{"compound": "ordered Hf0.5Zr0.5O2", "space_group": "P2_1", "system": "C replacing Zr, ordered phase of the alloy", "method": "G0W0@r2SCAN + r2SCAN relaxation energies", "remark": "an unsure finite-size correction; the carriers may be the host's own; a charge may not be stable; the host's gap may be too narrow; not converged with the cell's size; not checked against measurements", "transition level ε(-3/-4) measured from the VBM [eV]": 5.42}
{"compound": "NH2(a) → NH(a) + H(a) on the Mo(111) facet", "method": "RPBE//rev-vdW-DF2", "remark": "not checked against measurements", "energy change of the surface reaction, each species adsorbed on its own [eV]": -0.03}